DFT results

Ti4C3Pb (R-3m)
functional: r2SCAN
mass density: 7.016 g/cm3
average distance from each atom to its closest neighbor: 2.233 Å
a: 3.154 Å
c-axis lattice parameter: 35.82 Å
average Pb-site bond length (12 nearest neighbors): 3.098 Å

Pt<sub>4</sub>NiAg (No. 123), AFM, alternating (100) planes
functional: r2SCAN
mass density: 17.60 g/cm3
average distance from each atom to its closest neighbor: 2.677 Å

MgMn<sub>2</sub>Zn<sub>3</sub>S<sub>2</sub>Se<sub>4</sub> (No. 8)
functional: r2SCAN
mass density: 4.259 g/cm3
average distance from each atom to its closest neighbor: 2.425 Å
a: 20.97 Å
length of lattice vector b: 4.014 Å
c-axis lattice parameter: 6.580 Å
conventional unit cell angle β: 90.16 deg

AlZr4In5 (P4/mmm)
functional: r2SCAN
mass density: 7.324 g/cm3
average distance from each atom to its closest neighbor: 3.121 Å
a: 3.125 Å
c-axis lattice parameter: 22.42 Å
average Al-site bond length (12 nearest neighbors): 3.155 Å

Ga<sub>2</sub>AlP<sub>3</sub> (No. 21)
functional: r2SCAN
mass density: 3.530 g/cm3
average distance from each atom to its closest neighbor: 2.363 Å
a: 5.460 Å
length of lattice vector b: 16.38 Å
c-axis lattice parameter: 5.456 Å
average P-site bond length (4 nearest neighbors): 2.364 Å

LaPt<sub>2</sub>GeSb (No. 129)
functional: r2SCAN
mass density: 11.40 g/cm3
average distance from each atom to its closest neighbor: 2.735 Å
a: 4.534 Å
c-axis lattice parameter: 10.25 Å
d<sub>avg</sub> (Pt site to first-shell neighbours): 2.596 Å

SmOH (R-3m)
functional: PBEsol
mass density: 7.014 g/cm3
average distance from each atom to its closest neighbor: 2.312 Å
a: 3.832 Å
c-axis lattice parameter: 18.70 Å
average H-site bond length (10 nearest neighbors): 2.555 Å

Ag<sub>2</sub>ZnSiSTe<sub>3</sub> (No. 8)
functional: r2SCAN
mass density: 5.497 g/cm3
average distance from each atom to its closest neighbor: 2.430 Å
a: 8.206 Å
length of lattice vector b: 8.416 Å
c-axis lattice parameter: 7.505 Å
conventional unit cell angle β: 122.4 deg